DFT results

Formula	Symmetry	Method	Remark	ΔH_f [eV/atom]
TaNb5	Cmmm	DFT-HSE06	-	0.00
NaMgAgF6	P312	DFT-HSE06	-	-2.12
MgTiRuIr	F-43m	DFT-HSE06	-	-0.73
Zn6S5Se	C2/m	PET-OMAD-S (machine-learned potential)	-	-0.53
CaTiSb2	R3m	MS0	-	-0.65
Rb2Na4Ag2SO3	Pm	DFT-r2SCAN	-	-1.06
SrBi2O6	P-31m	DFT-HSE06	-	-1.36
Au4Al	Cmmm	DFT (LDA)	doubtful: it includes the strain energy of another functional's geometry	-0.17
LaTi2Al4	I4/mmm	MACE-MPA-0 (machine-learned potential)	-	-0.40
Ti2Si	Immm	PBEsol+SOC	doubtful: it includes the strain energy of another functional's geometry	-0.56
SbTe5	P2/m	r²SCAN-L	-	0.02
Hf3Sn	Pm-3m	N12	-	-0.33
NiCd	Pnma	DFT-r2SCAN	-	0.13
BaCaSn3O8	Cm	DFT-r2SCAN	-	-2.28
Cd2BaP2	I4/mmm	DFT-r2SCAN	-	-0.66
ordered ThSi0.25Ge0.75Se	C2/m	DFT-PBEsol	-	-1.30
TiWSi2C4	P3m1	r²SCAN+SOC	-	-0.05
K6S2Se	I4/mmm	PET-OMat-S (machine-learned potential)	-	-1.08
Rb3La3S3Te2Se	Cm	SevenNet-0 (machine-learned potential)	-	-1.76
B2Al2PSb2As	C2	SCAN	doubtful: it includes the strain energy of another functional's geometry	0.04
NaICl2	P63/mmc	PET-OMat-S (machine-learned potential)	-	-1.17
TiSnPtSe6	P312	DFT-r2SCAN	doubtful: it includes the strain energy of another functional's geometry	-0.66
In7P3Bi2Sb2	R3m	PET-OMAD-S (machine-learned potential)	-	-0.03
TiVWSi6	Fmm2	DFT-r2SCAN	-	-0.36
In2Ga5P3As4	R3m	PET-OMAD-S (machine-learned potential)	-	-0.28
Pd3TeS5	Cm	rVV10	-	-0.30
PdZn3	P63/mmc	PET-MAD-S 1.6 (machine-learned potential)	-	-0.36
ordered LaInSe2.5S0.5	Cm	rVV10	-	-1.19
ScPd6Sb	P4/mmm	optB88-vdW	-	-0.61
HfZrNb2Ge2	I4mm	DFT-HSE06	-	-0.78
Ir2AuZn3	Cmmm	PET-OMAD-S (machine-learned potential)	-	-0.21
CsLiMgO2	C2/m	r²SCAN+D3(BJ)-ATM	doubtful: it includes the strain energy of another functional's geometry	-2.12